Simulation summary

When ordered CuAlSe₀.₅S₀.₅Te (C2) (uniaxially strained by -1.5% along [010]) is calculated with PBEsol (remark: without LO-TO splitting), the ω_max(Γ) is 381 cm⁻¹.
We ran LDA on InGa₅Te₃Se₃ (Cm) and found that its direction-averaged hole mass mh (harmonic mean) is 0.337 m0.